DFT results

## ScPdPtZn [F-43m]
MS1 results
formation enthalpy: -0.90 eV per atom

## AuCMnSc₂ [#123]
AM05 results
remark: not the ground state; doubtful: it includes the strain energy of another functional's geometry
formation enthalpy: -0.47 eV per atom

## AlMnRh₂ [#123]
MACE-MPA-0 (machine-learned potential) results
formation enthalpy: -0.70 eV per atom

## Mn5Pd [P4/mmm]
PBEsol results
remark: doubtful
formation enthalpy: 0.03 eV per atom

## BaINSr [#164]
PBEsol results
formation enthalpy: -1.22 eV per atom

## Ca₂H₅Ir [#107]
MACE-MPA-0 (machine-learned potential) results
formation enthalpy: -0.67 eV per atom

## B-vanadium(V) oxide [#15]
BEEF-vdW results
formation enthalpy: -2.24 eV per atom
lab value: V2O5 (Pmmn): formation enthalpy = -373 kcal/mol (298 K)

## H₆IrK₂Rb [#225]
r2SCAN results
formation enthalpy: -0.44 eV per atom

## Sr2PdAl2Ga [P-6m2]
PBEsol results
formation enthalpy: -0.45 eV per atom

## CaO₄Rb₂Sn [#10]
mBEEF results
formation enthalpy: -2.07 eV per atom

## LaLiNaScTe₄ [#10]
PBEsol results
formation enthalpy: -1.25 eV per atom

## In2AlP2As [I-4m2]
PET-OMAD-S+D3(BJ) (machine-learned potential) results
formation enthalpy: -0.24 eV per atom

## Br₄Cu₂KLi [#23]
LDA results
remark: doubtful: it includes the strain energy of another functional's geometry
formation enthalpy: -1.10 eV per atom

## Al₄CdO₈Zn [#12]
MACE-MPA-0 (machine-learned potential) results
formation enthalpy: -2.51 eV per atom

## In2GaAsBi2 [I-4m2]
PET-MAD-S 1.6 (machine-learned potential) results
formation enthalpy: -0.14 eV per atom

## FeNi₂Pt [#123]
r2SCAN results
formation enthalpy: -0.24 eV per atom

## MnPb₄ [#229]
PBEsol results
formation enthalpy: 0.29 eV per atom

## AlCu₂Ir [#10]
HSE06 results
remark: doubtful: it includes the strain energy of another functional's geometry
formation enthalpy: -0.39 eV per atom

## C₂SiTi [#31]
BEEF-vdW results
formation enthalpy: -0.15 eV per atom

## InMoZr₂ [#123]
HSE06 results
formation enthalpy: -0.29 eV per atom

## Al₃BaZn [#119]
HSE06 results
formation enthalpy: -0.26 eV per atom

## YRu2SiP [I4mm]
LDA results
remark: doubtful: it includes the strain energy of another functional's geometry
formation enthalpy: -1.06 eV per atom

## C₄Si₂TiV [#156]
RPA@r²SCAN results
formation enthalpy: -0.07 eV per atom

## HfSe₆TiZr [#149]
r2SCAN results
remark: doubtful: it includes the strain energy of another functional's geometry
formation enthalpy: -1.46 eV per atom